r2SCAN on HSE06 geometries predicts that the Mn–Sc complex (MnGa–ScGa) in wurtzite GaN [P6_3mc] (charge +1, spin 3/2, about Cs symmetry, nucleus: Ga with 4 N at 1.93 to 2.01 Å, 3.15 Å from the atom with the most spin, mean of 2 alike) (remark: the isotropic part lacks core polarization; in a test radical the isotropic part was over 25% off the all-electron value) has a gallium-69 contact hyperfine constant of 23.2 MHz and an anisotropic part (A∥ − a_iso)/2 of the ⁶⁹Ga hyperfine interaction of 1.41 MHz.